DFT results

Formula  Space group  Case  Theory  Remark  Relaxed cleavage energy (sum over both faces) [J m-2]
cubic Cu  Fm-3m  cleavage through a sheet of interstitial H in the (111) plane, 2.01 H per nm² or 1 per 9 primitive cells of the plane, neutral cell, cut between atomic planes 2.06 Å apart  PBEsol on rescaled r2SCAN geometries  not checked against measurements  3.07
cubic Rh  Fm-3m  cleavage through a sheet of Hf on Rh sites in the (111) plane, 4.0 Hf per nm² or 1 per 4 primitive cells of the plane, neutral cell, cut between atomic planes 2.19 Å apart  DFT (r2SCAN)  not checked against measurements; r2SCAN probably overstates the clean faces' magnetism  4.61